DFT results

Calculations on Zr5NbN6 in P-3m1 with PBE+SOC yield a near-Fermi-level density of states (DOS, window half-width ≈ 0.4 eV) of 0.355 states/eV per atom. With TPSS, we obtain for Mo3ReSe8 in Pmm2 a near-Fermi-level density of states (DOS, window half-width ≈ 0.4 eV) of 0.247 states/eV per atom. With DFT-LDA, we obtain for CsGa7 in R-3m (-1% uniaxial strain along [0001]) a near-Fermi-level density of states (DOS, window half-width ≈ 0.4 eV) of 0.183 states/eV per atom, an energy difference ΔE with respect to the unstrained lattice of 0.641 meV per atom and a σ_uniaxial (tensile > 0) of -0.969 GPa. With MS2, we obtain for BaFe2Al9 in P6/mmm (remark: doubtful) a near-Fermi-level density of states (DOS, window half-width ≈ 0.4 eV) of 0.509 states/eV per atom.